{"compound": "Mg₄IrZn", "space_group": "I4/mcm", "system": "substitutional Pt impurity at the Ir site, 1 of 8 replaced", "method": "HSE", "density of states N(E) averaged over approximately EF ± 0.4 eV [states/eV per atom]": 0.350}